Computed values

crystal & system & method & remark & quadrupole coupling eQVzz/h of ¹⁷O [MHz] & net spin on the atom (in its Voronoi cell) [electrons] \\
\hline
monoclinic HfO$_{2}$ & Si$_{\mathrm{Hf}}$–Ti$_{\mathrm{Hf}}$, charge -1, spin 1/2, about C1 symmetry, nucleus: O with 1 Ti at 2.12 Å and 3 Hf at 2.13 to 2.21 Å, 2.12 Å from the atom with the most spin & r2SCAN on HSE06 geometries & - & -0.80 & 0.017 \\
monoclinic ZrO$_{2}$ & Ta$_{\mathrm{Zr}}$–Y$_{\mathrm{Zr}}$, charge +1, spin 1/2, about C1 symmetry, nucleus: O with 2 Zr at 2.17 to 2.19 Å and 1 Y at 2.36 Å, with the most spin & r2SCAN on HSE06 geometries & - & -12.3 & 0.693 \\
alpha-Al$_{2}$O$_{3}$ & Mg$_{\mathrm{Al}}$–Si$_{\mathrm{Al}}$, charge -1, spin 1/2, about C1 symmetry, nucleus: O with 3 Al at 1.80 to 1.92 Å, 2.34 Å from the atom with the most spin & r2SCAN on HSE06 geometries & this charge is never the stable one & 2.26 & 0.087 \\